First-principles data

According to DFT (PBEsol), monoclinic Mo₂Pt₄NiSi₅ (space group Pm) (uniaxial strain ε = +1% along [001]) has a density of states within about 0.4 eV of the Fermi level of 0.459 states/eV per atom, an energy relative to the unstrained cell of 0.751 meV/atom and a uniaxial stress, positive in tension of 1.826 GPa.
According to LAK, CeNiPdAl3 (space group P63/mmc) has a density of states within about 0.4 eV of the Fermi level of 1.059 states/eV per atom.
According to LAK, trigonal GaB₅N₅As (space group P3m1) (lattice fixed to that of GaB₅N₅P) has a density of states within about 0.4 eV of the Fermi level of 0.275 states/eV per atom.
According to DFT (PBE), monoclinic Ta₆O₁₃ (space group C2/m) (under biaxial strain of +0.8% in the (001) plane) has a density of states within about 0.4 eV of the Fermi level of 0.286 states/eV per atom, an energy relative to the unstrained cell of 2.021 meV/atom and a mean in-plane stress, positive in tension of 3.136 GPa.
At the SCAN level, cubic Sr₄Bi₃ (space group I-43d) (remark: doubtful: the average over energy may be far from the value at the Fermi level itself, and can even change the other way) shows a density of states within about 0.4 eV of the Fermi level of 0.516 states/eV per atom.
At the rVV10 level, trigonal Pt₂S₂SeTe (space group P3m1) (remark: doubtful) shows a density of states within about 0.4 eV of the Fermi level of 0.621 states/eV per atom.
According to DFT (PBE), PtNi3Si4 (space group Cmc21) (+1.6% uniaxial strain along [010], other dimensions held) has a density of states within about 0.4 eV of the Fermi level of 0.316 states/eV per atom, an energy relative to the unstrained cell of 2.504 meV/atom and a uniaxial stress, positive in tension of 3.873 GPa.
According to DFT (PBE), Ti2SiGe3 (space group C2221) has a density of states within about 0.4 eV of the Fermi level of 0.373 states/eV per atom and an energy relative to the C2 order of -6.046 meV/atom.
At the PBE+D3(BJ) level, monoclinic HfZrV₂S₈ (space group P2/m) (opposite spins on successive (001) layers) shows a density of states within about 0.4 eV of the Fermi level of 0.508 states/eV per atom, a largest spin moment on one atom of 1.007 μB and an energy relative to the ferromagnetic start of 13.39 meV per V atom.
According to RPBE, monoclinic Co₂Ni₃CuAl₆ (space group Cm) (uniaxial strain ε = -4.5% along [001]) has a density of states within about 0.4 eV of the Fermi level of 0.487 states/eV per atom.
At the DFT (PBEsol) level, Ti2AlSe4 (space group Fd-3m) (at 9 GPa) shows a density of states within about 0.4 eV of the Fermi level of 0.710 states/eV per atom and a spin polarisation near the Fermi level of 6.15 %.
At the DFT (r2SCAN) level, orthorhombic platinum monosilicide (PtSi) (space group Pnma) (lattice fixed to that of NiSi) shows a density of states within about 0.4 eV of the Fermi level of 0.184 states/eV per atom.
At the DFT (PBEsol) level, trigonal Ti₃Mo₃C₂O₄ (space group P-3m1) (remark: doubtful: the average over energy may be far from the value at the Fermi level itself, and can even change the other way) shows a density of states within about 0.4 eV of the Fermi level of 0.510 states/eV per atom.
According to DFT (PBEsol), monoclinic ZrTa₂C₃ (space group P2₁/m) has a density of states within about 0.4 eV of the Fermi level of 0.285 states/eV per atom.
At the optB88-vdW level, trigonal Ta₂NbCo₉ (space group P-3m1) shows a density of states within about 0.4 eV of the Fermi level of 1.004 states/eV per atom.
At the MS2 level, tetragonal Ta₈N₅ (space group P4/mmm) shows a density of states within about 0.4 eV of the Fermi level of 0.519 states/eV per atom.
According to DFT (r2SCAN), orthorhombic RbVNiO₆ (space group Imma) (remark: doubtful) has a density of states within about 0.4 eV of the Fermi level of 0.536 states/eV per atom and a spin polarisation near the Fermi level of -6.43 %.
According to WC, Ruddlesden–Popper Sr₂FeO₃F (FM ordering) (remark: doubtful) has a density of states within about 0.4 eV of the Fermi level of 0.320 states/eV per atom and a spin polarisation near the Fermi level of -59.15 %.
According to RPBE, Al3B4N6P (space group Imm2) (+3% biaxial strain in the (100) plane) has a density of states within about 0.4 eV of the Fermi level of 0.082 states/eV per atom.
According to DFT (LDA), W4Mo2Ir3Ag3 (space group Pm) has a density of states within about 0.4 eV of the Fermi level of 0.664 states/eV per atom.
At the DFT (PBE) level, monoclinic Co₃NiSi₈ (space group C2/m) (under biaxial strain of +0.5% in the (001) plane) shows a density of states within about 0.4 eV of the Fermi level of 0.267 states/eV per atom, an energy relative to the unstrained cell of 0.537 meV/atom and a mean in-plane stress, positive in tension of 1.288 GPa.
According to DFT (PBEsol), CoNi3Si8 (space group Pmmm) (+2% biaxial strain in the (001) plane, other dimensions held) has a density of states within about 0.4 eV of the Fermi level of 0.240 states/eV per atom.
According to DFT (PBE), hexagonal TiWN₂ (space group P-6) has a density of states within about 0.4 eV of the Fermi level of 0.165 states/eV per atom.
At the DFT (PBEsol) level, cubic W₃Sb₇ (space group Im-3m) shows a density of states within about 0.4 eV of the Fermi level of 0.804 states/eV per atom.